Calculated properties

diamond-cubic Ge (space group Fd-3m, No. 227), B-N pair (B(Ge)–N(Ge)), at the measured lattice, charge 0, C3v symmetry, local vibrational mode: the 2nd highest of 3, 2-fold degenerate / DFT (PBEsol) / harmonic frequency calculated in the 64-atom host supercell with one k-point 553 cm⁻¹
interstitial H in non-crystalline In2O3, EF at CBM, ½H2 as reference state, 180-atom structure no. 2 / HISS (remark: a learned potential made the glass; the activation energy is too high, to judge by measurements) / sum of the lowest formation energy and the long-range migration barrier, charge +1 -0.08 eV
gaseous Cr(CO)5(PF3), name: pentacarbonyl(trifluorophosphine)chromium / binary-encounter-Bethe (BEB) theory on G0W0 levels//ωB97X-D3(BJ) (remark: not checked against measurements) / total ionization cross section at an incident electron energy of 10 eV 0.419 Å² / total ionization cross section at an incident electron energy of 12 eV 0.971 Å² / total ionization cross section at an incident electron energy of 15 eV 1.88 Å² / total ionization cross section at an incident electron energy of 20 eV 5.48 Å² / total ionization cross section at an incident electron energy of 30 eV 13.0 Å² / total ionization cross section at an incident electron energy of 50 eV 20.6 Å²
MgO (space group Fm-3m, No. 225), substitutional Sn on the Mg site, charge +1, spin 1/2, about Oh symmetry, nucleus: Mg with 6 O at 2.06 to 2.11 Å, 4.25 Å from the atom with the most spin, mean of 6 alike / PBEsol on HSE06 geometries (remark: this charge is never the stable one; the isotropic part lacks core polarization) / ²⁵Mg isotropic hyperfine coupling constant -6.73 MHz / b(²⁵Mg) = (A∥ − a)/2 -0.32 MHz
cubic GaSb, interstitial H atom, charge +1, C3v symmetry, atom: the defect's H, with 1 Sb and 1 Ga as neighbours / DFT (r2SCAN) / maximum eigenvalue of the atom's 3×3 on-site Hessian block (all other atoms frozen) 11.7 eV/Å² / second-largest eigenvalue of the single-atom Hessian (all other atoms frozen) 0.40 eV/Å² / minimum principal value of the onsite force-constant tensor Φii (all other atoms clamped) 0.39 eV/Å² / harmonic ZPE(H) − ZPE(D) 44 meV
interstitial O in amorphous In-Ga-O with an In/Ga atomic ratio of 3/1, site hosting a peroxo group at defect charge 0, one O having Ga and In neighbors at 2.04 and 2.14 Å respectively, its partner three In at 2.16, 2.32 and 2.40 Å / HISS (remark: a learned potential made the glass; not checked against measurements, and a related check on crystals missed; a single hole may be bound too weakly; one site in one model; includes a lasting rearrangement of the glass) / effective electron–electron correlation energy U -1.26 eV
B at the Σ9 (114)[1-10] symmetric tilt boundary in face-centred cubic Ir, interstitial dopant, areal concentration 0.8×10¹⁸ m⁻² / DFT (r2SCAN) (remark: a lower structure may exist) / shortest B-Ir contact 2.07 Å / boron solute charge by Bader partitioning 0.42 e / segregation-induced normal expansion of the grain boundary, relative to the undecorated boundary 0.03 Å
BP (F-43m) with Si on 1.56% of the B sites (6.7×10²⁰ cm⁻³), periodic array of neutral dopants, at the undoped r2SCAN lattice, no spin-orbit coupling / LAK on r²SCAN geometries (remark: the same calculation in HSE06 missed its lab check) / optical effective mass m*_opt from rigidly filling the undoped host's conduction band with as many electrons 0.378 m₀ / rigid-band unscreened plasma energy of the pristine host at equal electron density 1.56 eV
bare β-Mo2N-type tetragonal W2N(001), ordered monolayer of the amine C18H39N (R-NH2 → RNH2*, R = octadecyl) / r²SCAN+rVV10 on rev-vdW-DF2 geometries (remark: this kind of calculation missed its lab check) / grafting density that minimizes the energy per molecule (candidates 3.64 and 5.46) 3.64 molecules/nm²
hexagonal La2O3 (space group P-3m1), Al on La's site next to Sr on La's site, charge 0, spin 1/2, about C1 symmetry, nucleus: La with 7 O at 2.33 to 2.70 Å, 2.63 Å from the atom with the most spin / r²SCAN on HSE06 geometries (remark: a lower, rearranged state exists; the isotropic part lacks core polarization) / isotropic hyperfine constant a_iso of ¹³⁹La 15.1 MHz / ¹³⁹La dipolar hyperfine term A_dip (A∥ = A_iso + 2A_dip) 27.7 MHz
(101)-oriented alpha-cristobalite SiO2 with a silanol number of 4.9 OH/nm2 (all single silanols), reaction Ge-O-H* + AlMe3 → Ge-O-AlMe2* + CH4 (next cycle's ligand exchange; following O-H* + GeCl4 → O-GeCl3* + HCl and then O-GeCl3* + H2O → O-GeCl2(OH)* + HCl and then O-GeCl2(OH)* + H2O → O-GeCl(OH)2* + HCl and then O-GeCl(OH)2* + H2O → O-Ge(OH)3* + HCl; the grafted Ge is bonded to one O of the surface), simulation box cross-sectional area: 1.63 nm2 / transition-state theory on rev-vdW-DF2//r²SCAN+rVV10 (remark: r2SCAN+rVV10 missed its lab check on barriers) / log10 reaction rate (s⁻¹ per free site, from the gas, 1 Torr, 400 °C) 4.5 / decadic logarithm of the unimolecular rate constant (s⁻¹) for reaction of the adsorbed complex at 100 °C 7.6 / decadic logarithm of the unimolecular rate constant (s⁻¹) for reaction of the adsorbed complex at 200 °C 8.8 / decadic logarithm of the unimolecular rate constant (s⁻¹) for reaction of the adsorbed complex at 300 °C 9.6 / decadic logarithm of the unimolecular rate constant (s⁻¹) for reaction of the adsorbed complex at 400 °C 10.1
bixbyite Y2O3, F-F pair (F(O)–F(O)), charge -1, spin 1/2, about C1 symmetry, nucleus: Y with 4 O at 2.19 to 2.34 Å and 1 F at 2.34 Å, with the most spin / hybrid DFT (HSE06) (remark: hardly checked against measurements for such a metal; the orbital term is left out, and may be large; the isotropic part lacks core polarization) / smallest-magnitude principal value of the ⁸⁹Y hyperfine tensor -50.0 MHz / ⁸⁹Y hyperfine A-tensor eigenvalue of second-largest magnitude -50.4 MHz / ⁸⁹Y principal hyperfine coupling constant (largest in magnitude) -58.6 MHz
amorphous In-Ga-Zn oxide (In:Ga:Zn = 10:1:1), H atom (neighbours Ga at 1.68 Å (which has 3 O), In at 1.93 Å (4 O); nearest O at 2.54 and 2.72 Å) at an O vacancy holding two H (charge +2; as one H on metal and a hydroxyl; the missing O was bonded to 2 In and 1 Ga; nearest metals Ga at 1.8 Å, In at 2.0 Å, In at 2.3 Å, In at 3.2 Å and In at 3.5 Å) / HSE06 on r²SCAN geometries (remark: such values missed their lab check, which had only other elements; a learned potential made the glass) / C_Q(²H) 0.077 MHz / electric field gradient asymmetry parameter 0.24
3C-SiC(001)-2x1, H-covered except at the site, reaction SiH3* + H* → SiH2* + H2(g) (elimination from an adsorbed fragment; the group's H leaves with the other site's H) at the two atoms of one dimer (Si-SiH3 and Si-H), slab model with a 1.52 nm² lateral cell / rev-vdW-DF2//r²SCAN+rVV10 (remark: not checked against measurements; the path's product lies well above the lowest) / reaction energy including product desorption 2.54 eV / reaction energy to the adsorbed products, before desorption 2.46 eV / desorption energy of the gaseous product 0.08 eV
saddle point for the gas-phase BBr3 + SiH2Cl2 → BBr2SiHCl2 + HBr silylation reaction, S = 0 pathway / ωB97X-D3(BJ) / absolute frequency of the imaginary mode 673 cm⁻¹ / B···H separation in the additional bonding contact between the reactants 1.45 Å / Mayer bond order of the additional B–H bond between the two reactants 0.23 / net charge of the first reactant fragment from Hirshfeld population analysis -0.10 e
PtSi (space group Pnma), free-standing 1.68 nm thick (100) film, 24 atomic layers, both faces Si-terminated and cut 0.96 Å above the next Pt layer / RPBE on rescaled r²SCAN geometries (remark: this method missed its lab check on elements' work functions) / workfunction ϕ 4.87 eV
Ru(0001) (clean), band of the Ru-O stretch of O bonded to Mo and Ru (mixed with the Mo-Cl stretch of Cl bonded to Mo; the higher in wavenumber of 2 such; one mode per cell) at the reacting site after the step MoO2Cl2 → MoO2Cl* + Cl*, computational cell 1.0 nm² in area / DFT (PBEsol) (remark: such values missed their lab check in r2SCAN+rVV10; the product may have lower forms) / harmonic frequency ω 439 cm⁻¹
cubic BAs (space group F-43m, No. 216), As-H pair (As(B)–H(i)), charge -1, atom: As with 1 H at 1.58 Å and 4 As at 2.39 to 2.59 Å, part of the defect / r²SCAN ΔSCF (remark: such values missed their lab check; one k-point can split like atoms by about 0.3 eV) / As 3d core-level binding energy shift from the defect-free crystal -1.10 eV / initial-state contribution to the As 3d core-level shift relative to the perfect crystal -0.62 eV / final-state term of the As 3d CLS (referenced to the defect-free bulk) -0.48 eV
interstitial C near the interface of Al2O3 on 4H-SiC(0001), 0.6 Å into the amorphous Al2O3 from interface 2, the C face, (000-1), of 4H-SiC against Al2O3, bonded to 1 C + 1 O at charge +2, bonded to 1 Al + 1 C + 1 O at charge -4 / HISS (remark: one site in one model; includes a wider rearrangement of the stack; not converged with the cell's size; the same calculation in HSE06 missed its lab check) / spacing of the (q/q−1) and (q+1/q) charge transition levels, U_eff = ε(q/q−1) − ε(q+1/q), at q = -1 -1.60 eV / spacing of the (q/q−1) and (q+1/q) charge transition levels, U_eff = ε(q/q−1) − ε(q+1/q), at q = -2 0.69 eV / spacing of the (q/q−1) and (q+1/q) charge transition levels, U_eff = ε(q/q−1) − ε(q+1/q), at q = -3 -0.43 eV
gas-phase reaction Co(Me-amd)3 + H2O → Co(OH)(Me-amd)2 + HMe-amd, Me-amd: N,N'-dimethylacetamidinato / ωB97M-V//PBE0-D3(BJ) (remark: not checked against measurements) / reaction free energy at 500 K and 1 bar 38 kJ/mol / reaction free energy at 700 K and 1 bar 20 kJ/mol
gas-phase silylation Rh(acac)(cod) + SiHCl3 → Rh(SiCl3)(cod) + Hacac, Hacac: acetylacetone (enol), acac: acetylacetonate, cod: 1,5-cyclooctadiene / transition-state theory with Eckart tunneling on r²SCAN-D4//ωB97X-D3(BJ) (remark: not checked against measurements) / common logarithm of the high-pressure limiting rate coefficient in cm³ molecule⁻¹ s⁻¹ at 100 °C -22.6 / common logarithm of the high-pressure limiting rate coefficient in cm³ molecule⁻¹ s⁻¹ at 200 °C -21.0 / common logarithm of the high-pressure limiting rate coefficient in cm³ molecule⁻¹ s⁻¹ at 300 °C -19.9 / common logarithm of the high-pressure limiting rate coefficient in cm³ molecule⁻¹ s⁻¹ at 400 °C -19.1
Rh(CH2CHCH2) adsorbed on Rh(100) / optB88-vdW//rev-vdW-DF2 (remark: the same calculation in rev-vdW-DF2 missed its lab check) / ΔEf (vs. Rh(s), CH4(g), H2(g)) 2.38 eV
Hf(NMe2)4 adsorbed on Pt(111), with a quarter layer of O in fcc hollows (2×2), coverage 0.94 per nm², reacted: split into HfC8H23N4 (on O and Pt) and H (on Pt), 2 C-H bonds opened and 1 N-H bond formed / vdW-DF2 (remark: not checked against measurements; other products may be lower) / reactive chemisorption energy, gas-phase reference (negative = exothermic) -2.91 eV
the reaction MoCp(CO)2(NO)* → MoCp(CO)(NO)* + CO* on Mo(321) precovered with 6.6 CO per nm², 1.67 nm² cell / harmonic transition-state theory on rev-vdW-DF2 (remark: this method missed its lab check on clean surfaces' barriers; the saddle has no imaginary mode on a rigid slab; may be too fast, as any rise to the separated fragments isn't counted) / log10(k1/s⁻¹), forward step, T = 200 °C 8.7 / log10(k1/s⁻¹), forward step, T = 300 °C 9.5 / log10(k1/s⁻¹), forward step, T = 400 °C 10.0 / base-10 logarithm of the reaction probability per incident gas molecule at 300 °C, if not blocked by the layer 0.0
w-AlN, C-Zn pair (C(N)–Zn(Al)), lowest-energy configuration for each charge state / DFT (r2SCAN) (remark: the spin is unsure; not checked against measurements) / Ω_rel at q = 0 6.4 Å3 / slope of the defect formation energy versus biaxial strain in the (001) plane (tensile positive) for charge state 0 -226 meV/% / strain derivative of the defect formation energy under uniaxial tension along [100], charge state 0 -81 meV/%
Ga-Zn-O in the amorphous phase (Ga:Zn at. ratio 2:1), O atom (neighbours Ga at 1.91 Å (which has 4 O), Ga at 1.97 Å (4 O), Ga at 2.09 Å (5 O), Zn at 2.25 Å (4 O); 2.0 Å from the defect) at an O vacancy (charge +2; the missing O was bonded to 2 Ga and 1 Zn; nearest metals Zn at 1.9 Å, Ga at 1.9 Å, Ga at 3.0 Å, Zn at 3.3 Å and Ga at 3.5 Å), broadened by 1 eV, energy scale aligned to the experimental peak of ZnO / r²SCAN with half a core hole (remark: such values missed their lab check; a learned potential made the glass) / oxygen K-edge XAS onset (0.25 Mb cross-section threshold) 532.37 eV / O K-edge XAS centroid (528–548 eV) 538.84 eV / energy of the 1st of 3 peaks in the oxygen K-edge X-ray absorption spectrum 534.9 eV / O K-edge XAS peak position (peak 2 of 3) 539.3 eV / position of the 3rd of 3 oxygen K-edge X-ray absorption peaks 543.6 eV
TiN(001)/a-HfO2/a-SiO2/TiN(001) with 1.7 nm⁻² of excess O, Ti atom (bonded to 5 N at 2.07 to 2.12 Å and 1 O at 2.08 Å; bonded to the added O; 2.2 Å into the electrode from the electrode's outer plane against the amorphous HfO2) at O on N's site (in the electrode's outer plane against the amorphous HfO2) in a stack / LAK ΔSCF on r²SCAN geometries (remark: atoms' shifts narrowly missed their lab check; one small model of the interface; the stack has a lower, rebuilt form) / Ti 2p chemical shift relative to the same atom in the absence of the defect 0.08 eV
In-Zn-O in the amorphous phase (In:Zn at. ratio 5:1), In atom (with a share of the trapped electrons; neighbours O at 2.16, 2.26, 2.28 and 2.29 Å; nearest metal In at 2.86 Å; 1.73 Å from the defect) at an O vacancy with one H 2.1 Å away (charge -1; as H on metal; the missing O was bonded to 3 In; the metals nearest to the vacant site are In at 1.7 Å, In at 1.8 Å, In at 2.2 Å, In at 3.6 Å and In at 3.9 Å) / HSE06 ΔSCF on r²SCAN geometries (remark: not checked against measurements; a learned potential made the glass; the structure isn't a minimum in HSE06; metals trap two of the electrons, and in HSE06 such forms are almost never as stable as charge +1; without the cell's charged background, about 0.2 eV higher per unit of positive charge) / core-electron binding energy shift ΔCEBE of In 3d from the In mean in the defect-free film 0.08 eV
Ga-Zn-O in the amorphous phase (Ga:Zn at. ratio 1:1), Ga atom (bonded to 4 O; 3.42 Å from the defect) at an O vacancy holding one H (charge +1; as H on metal; the missing O was bonded to 1 Ga and 3 Zn; nearest metals Zn at 1.7 Å, Zn at 2.0 Å, Ga at 2.1 Å, Zn at 2.9 Å and Ga at 3.4 Å) / LAK on r²SCAN geometries (remark: such values missed their lab check; a learned potential made the glass) / NQCC C_Q for Ga-71 13.3 MHz
hydroxylated (-111) surface of monoclinic HfO2 with 2.3 terminal and 2.3 bridging OH groups per nm², W atom (bonded to 6 Cl, and to O of the surface) of intact adsorbed WCl6, adsorbed at an areal density of 0.76/nm² / PBEsol ΔSCF on r²SCAN+rVV10 geometries (remark: not checked against measurements; at best metastable, as a reacted form is lower; a bond of the surface opens; less sure, as electrons probably drifted into a level that the hole pulls down; less sure for a transition metal in a compound) / W 4f7/2 chemical shift referenced to the tungsten atom bonded to 6 Cl in the free WCl6 molecule -2.09 eV
one Pb atom on free-standing monolayer 1H-MoTe2 with two Te vacancies, one in each face and as close as they can be, where it lands / r²SCAN+rVV10 / atoms-in-molecules (AIM) charge on Pb 0.38 e / Hirshfeld-partitioned spin magnetization on Pb 0.00 μ_B / net spin moment 0.0 μ_B / closest Pb–Mo distance 2.99 Å
1.56 at.% Zn-substituted Si (Fd-3m, impurity density 7.7×10²⁰ cm⁻³), periodic arrangement of neutral dopant atoms, cell size and shape as in the undoped r2SCAN bulk / DFT (r2SCAN) / average relative change in lattice parameter for an unconstrained cell 0.036 % / (Δa/a)/N_dopant 0.46 Å3